Q: What does ωB97M-V//PBE0-D3(BJ) give for gaseous Ga(triaz) (triaz: 1,3-diisopropyltriazenido)?
A: The ground-state spin multiplicity is 1.